adsorbate-free AlAs(110), reaction InCH3(g) → InCH3* (adsorption of a growth species), calculated in a cell of 1.36 square nanometers / r2SCAN+rVV10 (remark: charges from the smooth valence density) / Bader charge of the adsorbed In atom 0.39 e / Bader charge of the adsorbed C atom -0.36 e